Calculations on neutral V_S (next to 5 Pb and 1 Sn) in SnPb3S4 (No. 123) (32-atom supercell, elemental reference states) with DFT-PBE yield a formation energy of 1.9 eV. Calculations on Pb_Zr in ZrSe (No. 194) (substituted fraction x = 1/18) with DFT-PBE yield a lattice constant a of 3.557 Å, a lattice constant c of 7.504 Å, a mean distance from the doped site to its 6 nearest neighbours of 2.962 Å and a change in volume per atom of 2.506 %. With PET-OMat-S (machine-learned potential), we obtain for VNb2Ta3N6 (No. 174) an elastic constant C44 of 160.2 GPa, a highest zone-centre vibration of the computed cell of 662.9 cm⁻¹, an energy of mixing from TaNbN2 and TaVN2 in the P-6 structure of 16.43 meV/atom, a Poisson's ratio (Hill average) of 0.272, a longitudinal speed of sound in a polycrystal of 6.811 km/s and a transverse speed of sound in a polycrystal of 3.813 km/s. With DFT-PBE, we obtain for the (0001) facet of α-Bi (film 7.8 angstroms in thickness) a work function of 3.9 eV. Experiment gives Bi (R-3m) a work function of 4.4 eV (average over several experimental determinations). Calculations on the (001) facet of B20 RuGe (No. 198) (film 4.8 angstroms in thickness) with revPBE (remark: doubtful: it includes the strain energy of another functional's geometry) yield a surface energy of 1.1 J/m². Calculations on Ni2PtFe (No. 74) with EAM (force field) yield a lowest optical phonon at the zone centre (negative if imaginary) of 72.91 cm⁻¹. With EAM (force field), we obtain for the (10-10) facet of D019 Co3Mo (No. 194) (film 8.8 angstroms in thickness) a surface energy of 1.9 J/m². With DFT-PBE, we obtain for the (100) facet of C16 CuAl2 (film 15.2 angstroms in thickness) a surface energy of 1.3 J/m².